First-principles data

## splitting of surface-bound HCl into chlorine and hydrogen adatoms on the (111) face of iridium already carrying 5.8 CO per square nanometer, A = 1.03 nm²
harmonic transition-state theory on optB88-vdW//rev-vdW-DF2 results
remark: the same calculation in rev-vdW-DF2 missed its lab check on clean surfaces' barriers; any barrier to entering the layer is left out
base-10 logarithm of the reaction probability per incident gas molecule at 300 °C, if not blocked by the layer: -0.3

## interstitial O in amorphous In-Ga-Zn oxide (In:Ga:Zn = 3:2:1), charge -2, as an oxide ion, with O bonded to Ga at 1.84 Å, Zn at 1.90 Å, In at 2.04 Å
r²SCAN results
remark: a learned potential made the glass
wavenumber of the highest harmonic normal mode of the defect in a frozen host: 667 cm^-1
Bader charge of that O: -1.28 e

## amorphous InGaZnO4, Ga atom (with a share of the trapped electrons; neighbours O at 1.90, 1.91 and 1.95 Å; nearest metal In at 2.95 Å; 1.38 Å from the defect) at an O vacancy (charge 0; the missing O was bonded to 3 In and 1 Ga; nearest metals Ga at 1.4 Å, In at 1.9 Å, In at 2.2 Å, In at 2.6 Å and Ga at 3.4 Å)
LAK ΔSCF on r²SCAN geometries results
remark: not checked against measurements; a learned potential made the glass
ΔE_B(Ga 2p) with respect to the pristine-film Ga average: -0.12 eV

## fluorinated α-Al2O3(0001) with 15.3×10¹⁴ F/cm², reaction AlH2* + F* + H2(g) → AlH3* + HF(g) at a top Al atom (originally bonded to 3 O and 3 F), cell area 1.37 nm²
ωB97M-V//r²SCAN+rVV10 results
remark: not checked against measurements
reaction energy of ligand uptake: 2.11 eV

## clean copper (111) surface, ordered monolayer of the phosphonic acid C12H27O3P (R-PO(OH)2 → RPO3* + H2, R = dodecyl), packing density 5.21 molecules/nm², 2 per supercell
rev-vdW-DF2 results
remark: not checked against measurements
work function Φ of the uncoated substrate: 5.07 eV

## quartz (silica) (P3221), nearest-neighbor F_O–Al_Si pair, charge -1, spin 1/2, about C1 symmetry, nucleus: Al with 3 O at 1.71 to 1.73 Å and 1 F at 1.76 Å, part of the defect, 2.97 Å from the atom with the most spin
r²SCAN on HSE06 geometries results
remark: this charge is never the stable one; the isotropic part lacks core polarization
a_iso(²⁷Al): 5.90 MHz
²⁷Al anisotropic hyperfine constant b (A∥ = a + 2b): 2.31 MHz

## a shorted capacitor of polar (Pca21) ZrO2 (001) between Ir(111) electrodes, 8 cation planes thick, fcc Ir strained to fit the film, abrupt single-domain model, polarization counted from cubic fluorite
PBEsol with a finer k-mesh on r²SCAN+rVV10 geometries results
remark: the same calculation in HSE06 missed its lab check; the electrode is strained by up to 6.2%
Schottky barrier for electrons Φ_Bn (P away from the contact): 2.26 eV
electron injection barrier at the electrode to which the polarization points: 1.99 eV
Φ_p (P pointing away from the interface): 1.60 eV
hole Schottky barrier height with polarization pointing toward the interface: 1.87 eV

## ZnTe (F-43m), Ga on Zn's site
r²SCAN+rVV10 results
N_unpaired (q = +1): 0.0
N_unpaired (q = 0): 1
N_unpaired (q = -1): 0.0

## LaRh2B2C (I4/mmm), structure optimized with r2SCAN
GGA-PBEsol results
average Fermi velocity: 5.38 ×10⁵ m/s

## SiO2/Si0.75Ge0.25(001) strained to Si, Si atom (bonded to 3 O at 1.62 to 1.65 Å and 1 Si at 2.62 Å; 1.4 Å from the defect's centre; 3.3 Å into the amorphous SiO2 from the interface) at an O vacancy (charge 0; 3.0 Å into the amorphous SiO2 from the interface) in a stack
PBEsol ΔSCF on HSE06 geometries results
remark: atoms' shifts narrowly missed their lab check; one small model of the interface; the alloy is an ordered stand-in; a final state kept from drawing electrons into an empty level; the frozen core made Si's shifts 12% too large in test molecules
Si 2p CLS vs. the same atom with the defect absent: -0.59 eV
Si 2p ΔBE, initial-state part (with defect minus without, same atom): 0.00 eV
final-state relaxation contribution to the Si 2p BE shift vs. the same atom with no defect: -0.59 eV

## amorphous WO3 with 4.1 OH per nm² (a model of tungsten's native oxide), reaction [C2H3O2]* + HfCl4 → Cl* + [C2H3O2]HfCl3 at a full inhibitor layer of acetic acid (bound by AcOH + OH* → C2H3O2* + H2O; 3.4 per nm²), 1.46 nm² cell
r²SCAN+rVV10 results
remark: not checked against measurements; an unconfirmed saddle; one patch of a glass that a learned potential made
apparent activation energy relative to the separated reactants: 0.54 eV
surface reaction barrier starting from the adsorbed state: 1.98 eV

## V_O near the a-HfO2/a-In2O3 interface, 0.6 Å into the a-In2O3 from interface 1
HISS results
remark: one site in one model; shallow levels aren't counted; a lower structure may be missing
lowest-formation-energy charge state with the Fermi level at the valence band edge of amorphous In2O3: 2 e
thermodynamically stable charge state for E_F at the a-In2O3 CBM: 0.00 e

## aluminum antimonide (AlSb), Cu_i, Δμ_i = 0 for all elements, relative to the elemental phases
HSE results
remark: a lower state may be missing; the guest may have taken a host atom's site; not checked against measurements
energy of formation for net charge -1 with the electron chemical potential at the VBM: 2.86 eV

## amorphous oxide of In and Ga in the atomic ratio 3:1, O atom (bonded to 3 In and 1 Ga at 1.86 to 2.30 Å), melt-quench model no. 2, without defects
r²SCAN results
remark: such values missed their lab check; a learned potential made the glass
C_Q(¹⁷O): -1.91 MHz
quadrupolar asymmetry: 0.88

## perovskite SrTiO3/SrSnO3 (111) superlattice, stress-free P21/c phase, 1/1 cation-plane repeat, pseudocubic a ≤ b ≤ c, monodomain, clamped (constant strain) at 0 K
r²SCAN+rVV10 with PBEsol's Born charges and ε∞ results
remark: this method missed its lab check; omits the quantum motion that keeps real SrTiO3 non-polar
ε_r (E ⊥ layers, between ±1 MV/cm): 27.0
electric-field-induced polarisation along the stacking direction at 1 MV/cm: 2.30 μC/cm²
energy stored per unit volume at 1 MV/cm along the layer normal: 1.15 J/cm³

## Y-substituted polar orthorhombic ZrO2 with Y on 6.25% of cation sites and 1.56% of the O sites vacant to compensate it, coherent with the (111) plane of the polar phase at +2% biaxial strain, in its own most stable orientation, one SQS supercell (Zr30Y2O63)
GGA-PBEsol results
remark: not checked against measurements
minimum pseudocubic lattice parameter: 5.108 Å
second-longest pseudocubic lattice parameter: 5.131 Å
length of the longest pseudocubic cell edge: 5.303 Å

## wurtzite AlN with Hf on 6.25% of the cation sites and compensating vacancies on 2.08% of the cation sites, stress-free, one quasi-random Al44Hf3N48 cell, single domain
r²SCAN+rVV10 results
remark: this method missed its lab check
33 component of the piezoelectric strain tensor d: 7.0 pm/V
31 component of the piezoelectric strain tensor d: -2.6 pm/V
15 component of the piezoelectric strain tensor d: -2.9 pm/V
d33,f (clamped film, along c): 5.22 pm/V

## gaseous Ni(OH)2⁺, quartet, cation of: dihydroxonickel
ωB97X-D3(BJ) results
distance from the nickel centre to a ligand oxygen atom: 1.692 Å
bond angle ∠(O–Ni–O): 171 degrees

## NH3(ads) on (CH3)3CN-precovered Mo(110) with a (CH3)3CN areal density of 1.7 × 10^14 cm⁻², A = 1.75 nm²
rev-vdW-DF2 results
adsorbate net charge from Bader charge analysis: 0.04 e
ΔWF on adsorption: -0.30 eV
maximum harmonic vibrational wavenumber of the adsorbate: 3428 cm^-1

## clean Si(001)-2x1, As top layer, reaction Al (adatom) + As (top layer) → Al (top layer) + As (adatom) (an adatom's exchange into the top layer), surface supercell of 2.36 nm²
r²SCAN+rVV10 results
remark: not checked against measurements; a lower path may exist
activation energy E_a: 1.45 eV
reverse barrier: 0.99 eV

## gas-phase reaction BiH2(iPr) → BiH3 + propene
ωB97M-V//PBE0-D3(BJ) results
remark: not checked against measurements
reaction enthalpy ΔH_r at T = 298 K: 86.0 kJ mol⁻¹
G(products) − G(reactants) at 298 K and 1 bar: 41 kJ mol⁻¹
G(products) − G(reactants) at 500 K and 1 bar: 10 kJ mol⁻¹
G(products) − G(reactants) at 700 K and 1 bar: -21 kJ mol⁻¹

## atomic phosphorus adsorbed on the Ni–Si-terminated (010) surface of NiSi, axes b < a < c, 1.7 P atoms/nm², most stable site
RPBE on rescaled rev-vdW-DF2 geometries results
remark: the same calculation in rev-vdW-DF2 missed its lab check on pure metals
phosphorus adsorption energy ΔE_ads referenced to PH3(g) − 3/2 H2(g) (negative values are exothermic): -1.06 eV

## wurtzite AlN with In on 4.17% of the cation sites and Lu on 4.17% of the cation sites, stress-free, one quasi-random Al44In2Lu2N48 cell, single domain
GGA-PBEsol results
remark: not checked against measurements
piezoelectric coefficient e33: 1.62 C m⁻²
piezoelectric coefficient e31: -0.65 C m⁻²
piezoelectric coefficient e15: -0.34 C m⁻²
substrate-clamped piezoelectric coefficient (e31,f): -1.20 C m⁻²

## lone Ru adatom at a step of Ta(110) whose edge runs along a close-packed row
transition-state theory on r²SCAN+rVV10 with PBEsol's prefactor results
remark: this method missed its lab check on barriers; the program warned about an electronic state; the slab's magnetism may be an artefact
terrace site-to-site jump frequency per path at 25 °C: 23 s⁻¹
terrace site-to-site jump frequency per path at 100 °C: 3400 s⁻¹
terrace site-to-site jump frequency per path at 250 °C: 1e+06 s⁻¹
terrace site-to-site jump frequency per path at 400 °C: 2.5e+07 s⁻¹